Calculated properties

BaPdO3 (R-3) (on the lattice of CaPdO3) was studied in DD-r²SCANH, where its theoretical smallest direct gap equals 1.956 eV.
Within LDA, trigonal Al2Co2Ge (P-3m1, no. 164) is found to have a volume of 12.9 Å³/atom.